Computed values

Ta₂MoPd (P4/mmm, tetragonal) / DFT (r2SCAN) / lowest zone-center optical phonon frequency (negative if imaginary): 103.2 cm^-1
Fr₂KBiH₂F₄ (I4/mmm, tetragonal) / DFT (PBEsol) / lowest zone-center optical phonon frequency (negative if imaginary): -51.30 cm^-1 / mean clamped-ion dielectric constant: 3.156 / directionally averaged long-wavelength refractive index: 1.777 / extraordinary minus ordinary refractive index: 0.202
Rb₃NbSeTe₃ (R3m, rhombohedral) / DFT (r2SCAN) / lowest zone-center optical phonon frequency (negative if imaginary): 35.69 cm^-1 / mean clamped-ion dielectric constant: 4.465 / directionally averaged long-wavelength refractive index: 2.113
Cu3SbTe4 (I-42m) / DFT (PBEsol) (remark: metallic, and in good metals electrons carry most of the heat; the lattice part leaves out scattering by electrons, so may be too high) / lowest zone-center optical phonon frequency (negative if imaginary): 49.23 cm^-1 / mean κ_lat (T = 300 K): 5.011 W m⁻¹ K⁻¹ / basal-plane (⊥ c) lattice thermal conductivity at T = 300 K: 5.174 W m⁻¹ K⁻¹ / c-axis lattice thermal conductivity at 300 K: 4.684 W m⁻¹ K⁻¹ / orientation-averaged phonon thermal conductivity at 300 K for isotopically pure material: 5.073 W m⁻¹ K⁻¹ [measured: Cu3SbTe4 (phase not stated): thermal conductivity = 5 W/(m K) (300 K)]
LaAl₂Si₂ (P3̄m1, trigonal), (0001) biaxial strain, ε = +1% / DFT (PBEsol) / lowest zone-center optical phonon frequency (negative if imaginary): 131.1 cm^-1
strontium disilicide (R3̄m, rhombohedral) / PET-OMat-S (machine-learned potential) / lowest zone-center optical phonon frequency (negative if imaginary): 91.12 cm^-1
SnGe (Pmna, orthorhombic), ε_[010] = -1%, uniaxial / DFT (r2SCAN) / lowest zone-center optical phonon frequency (negative if imaginary): 37.78 cm^-1
Cs₂CdTe₂ (Ibam, orthorhombic) / DFT (r2SCAN) / lowest zone-center optical phonon frequency (negative if imaginary): 37.82 cm^-1 / mean clamped-ion dielectric constant: 4.309 / directionally averaged long-wavelength refractive index: 2.076